First-principles data

transition-state theory on rev-vdW-DF2//r2SCAN+rVV10 gives trimethylaluminium adsorbed on a full inhibitor layer of (dimethylamino)trimethylsilane (bound by SiMe3(NMe2) + H* → SiC3H9* + C2H7N; 2.7 per nm²) on amorphous Al₂O₃ with 7.2 OH/nm² (1.11 nm² supercell, gas pressure 10 Pa) (remark: not checked against measurements; one patch of a glass that a learned potential made; the slab has a lower form; with estimated vibrations) a base-10 logarithm of the equilibrium fractional coverage of the intact adsorbate at 250 °C, without reactions of -9.2.